Al2NP in R3m, -2.25% uniaxial strain along [0001], other dimensions held by PET-OMat-S+D3(BJ) (machine-learned potential) => E(ε) − E(0) 6.452 meV/atom, uniaxial stress (+ tensile, − compressive) -6.365 GPa
InAlN₂ in Cm, +3.6% uniaxial strain along [010] by PET-OMAD-S+D3(BJ) (machine-learned potential) => E(ε) − E(0) 9.939 meV/atom, uniaxial stress (+ tensile, − compressive) 6.931 GPa
C in Fmmm, +1% uniaxial strain along [100] by LDA => E(ε) − E(0) 2.156 meV/atom, uniaxial stress (+ tensile, − compressive) 10.70 GPa
MgCdCl4, sheet, +2% uniaxial strain in its plane, at right angles to a shortest lattice vector by PBEsol => E(ε) − E(0) 1.118 meV/atom, σ2D (uniaxial, tensile positive) 0.622 N/m
Hf3ZrO8 in P1, +0.5% biaxial strain in the (001) plane by MACE-MPA-0 (machine-learned potential) => E(ε) − E(0) 0.789 meV/atom, average in-plane stress (tensile positive) 2.219 GPa
Mg₂Ge₂N₃Cl₃ in R3, +3.6% biaxial strain in the (10-10) plane, other dimensions held by SevenNet-0 (machine-learned potential) => E(ε) − E(0) 15.30 meV/atom, average in-plane stress (tensile positive) 2.309 GPa
GeBi2Sb2Te7 in P-3m1, -3.6% biaxial strain in the (0001) plane, other dimensions held by LDA => E(ε) − E(0) 30.50 meV/atom, average in-plane stress (tensile positive) -4.770 GPa
HfZrO₄ in P2₁, +1.6% biaxial strain in the (100) plane, other dimensions held by PET-OMAD-S (machine-learned potential) => E(ε) − E(0) 8.478 meV/atom, average in-plane stress (tensile positive) 7.148 GPa
HfZr5N6 in C2/m, +1.5% uniaxial strain along [010], other dimensions held by CHGNet 0.3.0 (machine-learned potential) => E(ε) − E(0) 2.183 meV/atom, uniaxial stress (+ tensile, − compressive) 3.922 GPa
ScZnInO₄ in R3m, +3% shear strain between [0001] and [11-20] by MACE-MPA-0 (machine-learned potential) => E(ε) − E(0) 1.781 meV/atom, τ 1.453 GPa
MgSiN₂ in R3m, +3% biaxial strain in the (0001) plane, other dimensions held by PBE => E(ε) − E(0) 22.51 meV/atom, average in-plane stress (tensile positive) 10.30 GPa
wurtzite InN in P6₃mc, +1% biaxial strain in the (10-10) plane by SevenNet-l3i5+D3(BJ) (machine-learned potential) => E(ε) − E(0) 2.018 meV/atom, average in-plane stress (tensile positive) 2.035 GPa
In₃GaN₄ in Cm, -1.2% biaxial strain in the (001) plane by CHGNet 0.3.0 (machine-learned potential) => E(ε) − E(0) 1.595 meV/atom, average in-plane stress (tensile positive) -1.432 GPa
In4Ga3As7 in R3m, -2% biaxial strain in the (0001) plane by r²SCAN => E(ε) − E(0) 8.977 meV/atom, average in-plane stress (tensile positive) -2.851 GPa
KNaTaNbO₆ in Pmmm, -0.8% biaxial strain in the (100) plane by MACE-MPA-0 (machine-learned potential) => E(ε) − E(0) 2.235 meV/atom, average in-plane stress (tensile positive) -3.513 GPa
K₂TaNbO₆ in Pm, -0.75% biaxial strain in the (001) plane by PBEsol => E(ε) − E(0) 1.366 meV/atom, average in-plane stress (tensile positive) -2.440 GPa